1. Pb3CdSTe3 (R3m): r²SCAN hole conductivity effective mass (directional harmonic mean) 0.310 m_0
2. SnGeS4 (P21): r²SCAN hole conductivity effective mass (directional harmonic mean) 1.637 m_0, largest normal-mode wavenumber at the simulation cell's Brillouin-zone center 421.9 cm^-1, mixing enthalpy with respect to P21 SnS2 and P21 GeS2 -16.39 meV atom⁻¹
3. beryllium cadmium mercury telluride BeCdHgTe3 (Cm): PBEsol+D3 hole conductivity effective mass (directional harmonic mean) 0.142 m_0
4. AlInSi2O7 (C2): SG4 hole conductivity effective mass (directional harmonic mean) 2.280 m_0
5. Sr2SeH2 (P-3m1): r2SCAN+D4 hole conductivity effective mass (directional harmonic mean) 0.566 m_0
6. NiSe6Br2 (P-1): rVV10 hole conductivity effective mass (directional harmonic mean) 1.129 m_0, Hill shear modulus 10.84 GPa, Young's modulus (Voigt–Reuss–Hill average) 28.05 GPa, Voigt-Reuss-Hill Poisson ratio ν_VRH 0.293
7. BaSBr (Immm): r²SCAN (remark: doubtful) hole conductivity effective mass (directional harmonic mean) 3.413 m_0
8. indium gallium aluminum nitride InGaAlN3 (Cmc2_1): r²SCAN (remark: doubtful) hole conductivity effective mass (directional harmonic mean) 0.596 m_0
9. calcium aluminum tin oxide CaAl2SnO6 (R3): GGA-PBEsol (remark: doubtful) hole conductivity effective mass (directional harmonic mean) 2.656 m_0
10. InC3O6H3 (R3m): LDA hole conductivity effective mass (directional harmonic mean) 1.622 m_0
11. Cd3SnSe4 (I-42m): mBEEF hole conductivity effective mass (directional harmonic mean) 0.852 m_0
12. Ca2ZnPAs (Cmc2_1): LDA+U hole conductivity effective mass (directional harmonic mean) 0.352 m_0
13. Ca4SeTe3 (Cmmm): MN15-L hole conductivity effective mass (directional harmonic mean) 0.417 m_0
14. MgInBr2Cl (P4/mmm): LDA (VWN) hole conductivity effective mass (directional harmonic mean) 0.567 m_0
15. Cs4Ag2PAs (Amm2): optB88-vdW hole conductivity effective mass (directional harmonic mean) 1.041 m_0
16. BAl4As5 (I-4): revTPSS hole conductivity effective mass (directional harmonic mean) 0.245 m_0